Computed values

According to r2SCAN, monoclinic Pd<sub>3</sub>Ca<sub>2</sub>O<sub>8</sub> (C2/m) has a formation energy from the elements of -1.44 eV per atom.